| Formula | Symmetry | System | Functional | Result | measured |
|---|---|---|---|---|---|
| Ti2NbIn2N2 | R3m | (0001) surface, slab: large | DFT-r2SCAN | r²SCAN ΔE_ads(H) 0.01 eV | - |
| orthorhombic CuSiO₃ | No. 51 | (001)-oriented surface | r2SCAN+U+rVV10 | ionization energy 7.08 eV | - |
| trigonal HfTi₂O₆ | No. 162 | - | DFT-r2SCAN | mass per unit volume 6.24 g/cc; formation energy with respect to competing phases 36 meV/atom; cohesive energy per atom 7.09 eV/atom | - |
| Mg3Rh2Pd2Pb | P4/mmm | (110) surface | DFT-r2SCAN | specific surface energy 0.99 J/m^2 | - |
| Ru4Al3 | R-3 | - | DFT-r2SCAN | mass per unit volume 8.58 g/cc; formation energy with respect to competing phases 39 meV/atom; cohesive energy per atom 5.71 eV/atom; N(E_F) 0.54 per eV per atom | - |
| tetragonal Ca₅Pt₃ | No. 140 | (001)-oriented surface | DFT-r2SCAN | specific surface energy 0.62 J/m^2 | - |
| monoclinic Sc₂Ga₄O₉ | No. 12 | carriers: electrons | HSE06 with spin-orbit coupling where it matters, at 300 K | HSE06 electron DOS mass 0.42 m0 | - |
| rhombohedral ScSb₄Te₂ | No. 166 | - | r2SCAN+D4 | average volume per atom 30.6 Å³/atom | - |
| ferroelectric orthorhombic HfO₂ | - | (210)-oriented surface | DFT-r2SCAN | cation-site NH₃ adsorption energy -1.61 eV | - |
| cubic PdInGa | No. 216 | - | DFT-r2SCAN | formation energy -0.42 eV/atom | - |
| orthorhombic In₁₅NbMo₈O₄₈ | No. 35 | - | r2SCANh | mass per unit volume 6.37 g/cc; formation energy with respect to competing phases 51 meV/atom | - |
| α-quartz GeO₂ | No. 152 | - | r2SCAN+U+rVV10 | mass per unit volume 4.39 g/cc | density = 4.25 g/cm³ (hexagonal, 298 K) |
| Ni7Ti9O24 | R3 | - | DFT-r2SCAN | G-modulus 82 GPa; E 216 GPa | - |
| tetragonal LiCr₄N₅ | No. 87 | - | DFT-r2SCAN | formation energy -0.74 eV/atom | - |
| triclinic MgNb₄O₁₀ | No. 1 | - | DFT-r2SCAN | mass per unit volume 5.21 g/cc; formation energy with respect to competing phases 73 meV/atom; cohesive energy per atom 6.54 eV/atom | - |
| AlN | F-43m | - | the study of doping limits (r2SCAN, against HSE06's band edges) | n-type pinning energy below the CBM -1.59 eV; VBM-referenced Fermi energy at the hole-doping limit 0.44 eV | - |